With r2SCAN, we obtain for N_O with added F near the a-Al2O3/a-InGaZnO4 interface (in the amorphous InGaZnO4, 2.5 Å away from interface 1) (remark: one site in one model; includes a wider rearrangement of the stack; an unsure charge correction; not checked against measurements) a passivation energy relative to HF less 1/2 H2, EF at midgap of amorphous InGaZnO4 (negative if exothermic) of 0.28 eV.